We ran r²SCAN + T-matrix and Boltzmann transport on Ta on Ga's site in α-Ga2O3 in R-3c (charge +2, no free-carrier scattering, 1e20 defects/cm³, 300 K, relaxation-time approximation) (remark: this method missed its lab check on dopants that give free carriers; the defect's scattering is probably a little low) and found that its phonon frequency (below which 50% of the heat is carried) is 2.3 THz and its phonon mean free path (below which 50% of the heat is carried) is 60 nm.